First-principles data

With r2SCAN+rVV10//rev-vdW-DF2, we obtain for NO/NiSi(111), Ni/Si-terminated surface (periodic surface cell of 1.16 square nanometres) (remark: not checked against measurements; the surface itself rearranges; lies above a mixture of thinner and denser layers in rev-vdW-DF2; may be too high, as it was run without spin) a mean adsorption energy per adsorbate at 6.0 per nm² (negative values mean binding) of -2.47 eV.

Calculations on a cod adlayer on Rh(211) (1.78 nm² cell, cod: 1,5-cyclooctadiene) with r2SCAN+rVV10//rev-vdW-DF2 (remark: not checked against measurements; the slab's lower magnetic state isn't used) yield a mean adsorption energy per adsorbate at 0.6 per nm² (negative values mean binding) of -3.14 eV, a mean adsorption energy per adsorbate at 1.1 per nm² (negative values mean binding) of -3.12 eV, a mean adsorption energy per adsorbate at 1.7 per nm² (negative values mean binding) of -2.95 eV, a mean adsorption energy per adsorbate at 2.2 per nm² (negative values mean binding) of -2.83 eV and a mean adsorption energy per adsorbate at 2.8 per nm² (negative values mean binding) of -2.37 eV.

Calculations on CO* on Pt(111) (periodic surface cell of 1.29 square nanometres) with RPBE//rev-vdW-DF2 (remark: the surface itself rearranges; a forced packing, past saturation) yield a mean adsorption energy per adsorbate at 15.5 per nm² (negative values mean binding) of -0.19 eV.

Calculations on AlF* on Ir(211) (periodic surface cell of 1.09 square nanometres) with rev-vdW-DF2 (remark: not checked against measurements; lies above a mixture of thinner and denser layers in rev-vdW-DF2) yield a mean adsorption energy per adsorbate at 3.7 per nm² (negative values mean binding) of -4.04 eV, a mean adsorption energy per adsorbate at 7.3 per nm² (negative values mean binding) of -3.99 eV and a mean adsorption energy per adsorbate at 9.1 per nm² (negative values mean binding) of -3.88 eV.

With optB88-vdW//rev-vdW-DF2, we obtain for 1,3-cyclohexadiene on Ru(0001) (1.59 nm² cell, chd: 1,3-cyclohexadiene) (remark: not checked against measurements) a mean adsorption energy per adsorbate at 0.6 per nm² (negative values mean binding) of -2.33 eV, a mean adsorption energy per adsorbate at 1.3 per nm² (negative values mean binding) of -2.21 eV, a mean adsorption energy per adsorbate at 1.9 per nm² (negative values mean binding) of -2.13 eV, a mean adsorption energy per adsorbate at 2.5 per nm² (negative values mean binding) of -2.09 eV and a mean adsorption energy per adsorbate at 4.4 per nm² (negative values mean binding) of -0.97 eV.

With rev-vdW-DF2, we obtain for tetragonal WSi2(112) slab with Si termination and a CO adsorbate layer (periodic surface cell of 1.24 square nanometres) (remark: not checked against measurements) a mean adsorption energy per adsorbate at 0.8 per nm² (negative values mean binding) of -0.85 eV.

Calculations on CO* on W(110) (periodic surface cell of 1.14 square nanometres) with optB88-vdW//rev-vdW-DF2 yield a mean adsorption energy per adsorbate at 14.1 per nm² (negative values mean binding) of -1.73 eV.

With r2SCAN+rVV10//rev-vdW-DF2, we obtain for CH3/Al3Ti(110) adlayer system with Al termination (periodic surface cell of 1.4 square nanometres) (remark: not checked against measurements) a mean adsorption energy per adsorbate at 0.7 per nm² (negative values mean binding) of -1.76 eV, a mean adsorption energy per adsorbate at 4.3 per nm² (negative values mean binding) of -1.81 eV and a mean adsorption energy per adsorbate at 5.7 per nm² (negative values mean binding) of -1.78 eV.

With optB88-vdW//rev-vdW-DF2, we obtain for AlCl/Al3Ta(110) adlayer system with Al termination (periodic surface cell of 1.4 square nanometres) (remark: not checked against measurements) a mean adsorption energy per adsorbate at 4.3 per nm² (negative values mean binding) of -1.86 eV, a mean adsorption energy per adsorbate at 5.7 per nm² (negative values mean binding) of -1.87 eV, a mean adsorption energy per adsorbate at 8.6 per nm² (negative values mean binding) of -1.84 eV, a mean adsorption energy per adsorbate at 10.0 per nm² (negative values mean binding) of -1.72 eV and a mean adsorption energy per adsorbate at 12.9 per nm² (negative values mean binding) of -1.31 eV.

With rev-vdW-DF2, we obtain for tetragonal MoSi2(112) slab with Si termination and a NO adsorbate layer (periodic surface cell of 1.24 square nanometres) (remark: not checked against measurements; the surface itself rearranges; at best metastable in rev-vdW-DF2) a mean adsorption energy per adsorbate at 6.5 per nm² (negative values mean binding) of -2.62 eV.

With optB88-vdW//rev-vdW-DF2, we obtain for NH3* on Mo(110) (periodic surface cell of 1.12 square nanometres) a mean adsorption energy per adsorbate at 0.9 per nm² (negative values mean binding) of -1.12 eV, a mean adsorption energy per adsorbate at 3.6 per nm² (negative values mean binding) of -0.97 eV, a mean adsorption energy per adsorbate at 5.3 per nm² (negative values mean binding) of -0.83 eV and a mean adsorption energy per adsorbate at 7.1 per nm² (negative values mean binding) of -0.72 eV.

Calculations on NH3* on Ni(111) (periodic surface cell of 0.85 square nanometres) with r2SCAN+rVV10//rev-vdW-DF2 (remark: not checked against measurements) yield a mean adsorption energy per adsorbate at 1.2 per nm² (negative values mean binding) of -1.05 eV, a mean adsorption energy per adsorbate at 2.4 per nm² (negative values mean binding) of -0.95 eV, a mean adsorption energy per adsorbate at 3.5 per nm² (negative values mean binding) of -0.86 eV, a mean adsorption energy per adsorbate at 4.7 per nm² (negative values mean binding) of -0.77 eV and a mean adsorption energy per adsorbate at 5.9 per nm² (negative values mean binding) of -0.66 eV.